With r2SCAN+rVV10, we obtain for orthorhombic SrPtBi$_{2}$ (Cmmm) a V$_{zz}$(Pt) of 33.4 ×10²¹ V/m² and a η$_{Q}$(Pt) of 0.35.

With r2SCAN meta-GGA, we obtain for rhombohedral Cr$_{2}$O$_{3}$ (R$\bar{3}$) a θ$_{CW}$ of -300 K. Experimentally, Cr2O3 (Al2O3 type, R-3c) has a Curie-Weiss temperature of -485 K.

Calculations on orthorhombic TlCr$_{2}$OsO$_{8}$ (Cmmm) with r2SCAN+U yield a V$_{zz}$(Os) of 23.6 ×10²¹ V/m², a η$_{Q}$(Os) of 0.26, a magnitude of the Os quadrupole coupling constant of 491 MHz and a highest-frequency Os NQR line of 248 MHz.

Calculations on the Pd (110)–single-layer MoTe$_{2}$ interface with r2SCAN+rVV10 yield a ΔE$_{vac}$ on adding the sheet of -0.392 eV.

With r2SCAN meta-GGA, we obtain for Mg3Au2 (I4/mmm) a V$_{zz}$(Au) of -5.96 ×10²¹ V/m², a η$_{Q}$(Au) of 0.00, a magnitude of the Au quadrupole coupling constant of 78.9 MHz and a highest-frequency Au NQR line of 39.4 MHz.

With r2SCAN+U, we obtain for rhombohedral Sr$_{2}$EuV$_{2}$O$_{8}$ (R$\bar{3}$m) a Curie temperature of 0.50 K, a MFA critical temperature T$_{c}$ of 1.0 K, a θ$_{CW}$ of 1.0 K and an energy width of the spin-wave spectrum of 0.11 meV.

With r2SCAN meta-GGA, we obtain for Mg3Ir2Si3 (Pnma) a V$_{zz}$(Ir) of -16.2 ×10²¹ V/m², a η$_{Q}$(Ir) of 0.72, a magnitude of the Ir quadrupole coupling constant of 319 MHz and a highest-frequency Ir NQR line of 173 MHz.

Calculations on Ca on La's site in Ca2LaNbO6 (Pc) (in the growth that favours it most) with r2SCAN with HSE06 band edges yield a formation energy with the Fermi level at midgap of -0.28 eV.

Calculations on electrons in Ag8Te3Se (P1) with r2SCAN+SOC (remark: The undoped crystal's own electrons and holes change the coefficient by 10 μV/K or more up to 10¹⁹ per cm³ at 600 K and up to 10¹⁹ at 900 K, and the second set's often at heavier doping and lower temperature too. Those values hang on the gap, and on giving electrons and holes the same relaxation time. r2SCAN usually makes a gap too narrow. HSE06 gives these bands a gap of 0.56 eV) yield a maximum power factor per unit relaxation time (PF/τ) at 900 K of 12 ×10¹⁰ W/(m K² s).

Calculations on hexagonal VCrP (P$\bar{6}$2m) with r2SCAN+SOC yield an anisotropy constant K of 0.062 MJ/m³ and a magnetic anisotropy energy (MAE) of 0.010 meV per magnetic atom.

Calculations on tetragonal Ti$_{2}$Cu$_{3}$ (P4/nmm) with r2SCAN meta-GGA yield an interstitial electron count per f.u. of 0.12.

Calculations on orthorhombic ScTiN (Pnma) with r2SCAN meta-GGA yield a magnitude of the Ti quadrupole coupling constant of 5.82 MHz, a highest-frequency Ti NQR line of 1.14 MHz, a V$_{zz}$(N) of -0.46 ×10²¹ V/m², a η$_{Q}$(N) of 0.59, a magnitude of the N quadrupole coupling constant of 0.228 MHz and a highest-frequency N NQR line of 0.204 MHz.

With r2SCAN+U, we obtain for Ba2CoSbO6 (C2/m) an energy above the convex hull of 0.0 meV/atom, a density of 6.62 g/cm3 and a SOC-corrected formation energy of -2.264 eV per atom.

With HSE06+SOC, we obtain for hole carriers in rhombohedral As$_{2}$Te$_{2}$Se (R$\bar{3}$m) a thermoelectric power at 900 K and a carrier density of 1e+18 cm⁻³ of 54 μV K⁻¹.

Calculations on LiLa(CO3)2 (C2/c) (at 300 K) with r2SCAN meta-GGA yield a lattice thermal conductivity along the a axis of 3.4 W/(m K) and a c-axis phonon thermal conductivity k$_{ph}$ of 2.5 W/(m K).

With r2SCAN+rVV10, we obtain for the Mössbauer hyperfine parameters of 193Ir in monoclinic IrIBr$_{6}$ (C2/m) a nuclear quadrupole splitting of Ir of 1.84 mm/s, a V$_{zz}$(Ir) of 10.4 ×10²¹ V/m² and a η$_{Q}$(Ir) of 0.97.

Calculations on S vacancy in La3ONS2 (C2/m) (site 4i at 0.37 0 0.52, in the growth that favours it most) with r2SCAN with HSE06 band edges (remark: further charges may be stable) yield a formation energy at the VBM for charge state +1 of -1.46 eV and a formation energy at the VBM for charge state 0 of 1.23 eV.

Calculations on orthorhombic CrFeAl$_{12}$ (Amm2) with r2SCAN+SOC yield an anisotropy constant K of 0.0016 MJ/m³ and a magnetic anisotropy energy (MAE) of 0.0011 meV per magnetic atom.

With r2SCAN meta-GGA, we obtain for monoclinic Ca$_{3}$NS (C2/c) a formation energy per atom of -1.44 eV per atom.

Calculations on rhombohedral Fe$_{3}$Rh$_{4}$Zn (R$\bar{3}$m) with r2SCAN+SOC yield an anisotropy constant K of 0.068 MJ/m³, a magnetic anisotropy energy (MAE) of 0.015 meV per magnetic atom, an anisotropy field of 0.11 T, a κ (magnetic hardness) of 0.20 and an upper limit of the energy product of 126 kJ/m³.

Calculations on a random alloy of Ir0.75Ti0.25O2 (P42/mnm) with r2SCAN meta-GGA yield a net spin magnetic moment per atom of 0.03 μB/atom.

Calculations on the Mössbauer hyperfine parameters of 193Ir in tetragonal CoIr$_{2}$Ga$_{3}$ (P4/mmm) with r2SCAN meta-GGA yield a nuclear quadrupole splitting of Ir of 0.41 mm/s, a V$_{zz}$(Ir) of 2.68 ×10²¹ V/m² and a η$_{Q}$(Ir) of 0.00.

Calculations on tetragonal Cs$_{2}$NbAt$_{2}$Br$_{4}$ (I4/mmm) with r2SCAN+rVV10 yield an occupied Br 4p band center relative to the valence band maximum of -3.46 eV.

Calculations on AlAsO4 (I-4) (at 300 K) with r2SCAN meta-GGA yield a 100 × τ$_{4ph}$⁻¹/τ$_{total}$⁻¹ for heat-carrying modes of 6 and a percentage of lattice thermal conductivity from wave-like tunnelling of 1.